VCuI2F [P2/m], lattice fixed to that of VCuBr2F; HSEsol; theoretical band gap: 1.32 eV
ordered Cd0.25Zn0.75Te [P3m1], uniaxial [0001] strain of +1.5%, laterally clamped; PBE0; theoretical band gap: 2.23 eV
PbSb2Se2Te2, nanosheet; PBE (remark: doubtful: the gap is so narrow that the bands may be crossed or inverted); theoretical band gap: 0.10 eV
YIn2AlO6 [R3], +1.6% axial strain in the [0001] direction; r2SCAN; theoretical band gap: 2.95 eV